## Fe1 Nb8(001) (space group Fmmm), 20.5 Å film
DFT (PBEsol) results
N(E) within ~0.2 eV of E_F: 1.045 states/eV per atom

## Au3 Ni1 Pd2 Sn6(100) (space group C2/m), 10.8 Å film
DFT (PBEsol) results
N(E) within ~0.2 eV of E_F: 0.511 states/eV per atom